crystal & space group & case & method & remark & result \\
\hline
C interstitial at the coincidence-site interface between Si-terminated CoSi2(111) and Ta-terminated WC-type TaN(0001) & - & areal solute density 1/0.86 nm⁻², commensurate 7:12 surface cells, θ = 10.9°, ε(TaN) = -2.2%, -2.2% & DFT (PBEsol) & the same calculation in r2SCAN missed its lab check; an idealized interface, with no sites tried inside the TaN; it's nearly two separate defects in one place; the conductor would break within itself first & Δ(2γ_int) per solute atom in the Rice-Wang model, solute on the CoSi2 fracture surface (negative = embrittling) 0.70 eV \\
disilicon dinitride oxide & Cmc21, #36 & B–N complex (B_Si–N_O), charge -1, spin 1/2, about C1 symmetry, nucleus: O with 2 Si at 1.61 to 1.63 Å, 5.01 Å from the atom with the most spin & DD-PBE0 on HSE06 geometries & - & ¹⁷O A_iso -2.74 MHz; electron–nuclear dipolar coupling constant T for ¹⁷O (A∥ = A_iso + 2T) -0.37 MHz; ¹⁷O quadrupole coupling constant -5.39 MHz; net spin within the atom's Voronoi cell 0.002 electrons \\
alpha-quartz silicon dioxide & P3221, #154 & C–Zr complex (C_Si–Zr_Si), charge +1, spin 1/2, about C1 symmetry, nucleus: O with 2 Si at 1.60 to 1.63 Å, 2.52 Å from the atom with the most spin & HSE06 hybrid DFT & - & principal component of A(¹⁷O) with the smallest absolute value 8.64 MHz; ¹⁷O A-tensor eigenvalue of intermediate magnitude 8.68 MHz; largest-magnitude principal value of the ¹⁷O hyperfine tensor -26.2 MHz; core contribution to the ¹⁷O Fermi contact term 9.47 MHz \\
monoclinic ZrO2 & P21/c & Cu on Zr's site, net spin 2 μB at charge +1 and 1 μB at charge 0 & DD-r2SCAN & the same atoms are lower as another defect; such values missed their lab check & effective phonon energy ħΩ in charge state +1, along the +1/0 configuration coordinate 29 meV; reorganisation energy λ for q = 0, starting at the q = +1 equilibrium geometry 1.09 eV; Huang–Rhys factor in charge state 0, starting from the geometry of charge state +1 27; effective phonon energy ħΩ in charge state 0, along the +1/0 configuration coordinate 34 meV; full width at half maximum of the emission band at 0 K for electron capture at charge +1 0.50 eV \\
the gas-phase dissociation Zr(GeH3)Cl3 → Zr(GeH3)Cl2 + Cl & - & - & CCSD(T)//ωB97X-D3(BJ) & not checked against measurements & bond cleavage energy at 0 K 5.11 eV \\
a-InGaZnO (In:Ga:Zn = 3:2:1) & - & O atom (bonded to 2 In and 1 Zn; 2.55 Å from the defect) at an O vacancy (charge 0; the missing O was bonded to 1 Ga and 3 Zn; nearest metals Zn at 1.6 Å, Ga at 1.7 Å, Zn at 2.3 Å, Zn at 2.5 Å and In at 3.2 Å) & HSE06 on r2SCAN geometries & such values missed their lab check; a learned potential made the glass & C_Q(¹⁷O) 5.64 MHz \\
sapphire (aluminium oxide) & - & substitutional B on the O site (B_O) & r2SCAN with HSE06 band edges & an unsure finite-size correction; a charge may not be stable; the host's gap may be too narrow & (5+/4+) CTL above the VBM 2.22 eV; (5+/4+) CTL below the CBM 5.89 eV; (4+/3+) CTL above the VBM 2.40 eV; (4+/3+) CTL below the CBM 5.71 eV \\
reaction RhCp(CO)2* → Rh(CO)2* + (Cp)* on Rh(100) & - & - & rev-vdW-DF2 & - & transition-state Rh–C bond length for the bond being broken 2.49 Å; abs(ν_imag) at the TS, rigid slab 49 cm-1; Bader charge on the adsorbate in the transition state (net) -0.50 e; ZPE correction to the forward barrier 0.01 eV \\
amorphous indium gallium oxide with an atomic In:Ga ratio of 1:2 & - & O atom (bonded to 1 In and 2 Ga; 3.10 Å from the defect) at an O vacancy (charge 0; the missing O was bonded to 1 In and 2 Ga; nearest metals In at 1.7 Å, Ga at 1.8 Å, Ga at 2.8 Å, Ga at 3.1 Å and In at 3.3 Å) & HSE06 on r2SCAN geometries & such values missed their lab check; a learned potential made the glass; includes a lasting rearrangement of the glass & C_Q(¹⁷O) 4.39 MHz \\
bimolecular gas-phase insertion step SiF2 + MoF5 → Mo(SiF3)F4 & - & - & ωB97X-D3(BJ) & - & entropy of reaction at 298 K and 1 bar -168.1 J/(mol K); ΔZPE of reaction 8.8 kJ mol⁻¹ \\
amorphous gallium zinc oxide with an atomic Ga:Zn ratio of 2:1 & - & Zn atom (bonded to 4 O; 3.95 Å from the defect) at interstitial H (charge -1; as H on metal; nearest metals Ga at 1.6 Å, Zn at 2.1 Å, Ga at 2.3 Å, Ga at 2.9 Å and Ga at 3.1 Å) & r2SCAN meta-GGA & such values missed their lab check; a learned potential made the glass; usually not the lowest form at this charge; includes a lasting rearrangement of the glass & zinc-67 quadrupolar coupling C_Q 11.2 MHz; η (EFG) 0.56 \\
a-InGaZnO4 (6.9 OH/nm²) & - & band of the Si-N stretch of NH bonded to C and Si (mixed with the rock of SiH2 bonded to N and O; one mode per cell) at the reacting site before the step O-H* + O-SiH2(NHtBu)* → (O)2SiH2* + tBuNH2 (earlier: SiH2(NHtBu)2 binds at O-H and loses NHtBu as tBuNH2), in-plane cell area of 1.2 nm² & rev-vdW-DF2 & such values missed their lab check in r2SCAN+rVV10; one small patch, and a learned potential made the glass & harmonic frequency ω 597 cm-1 \\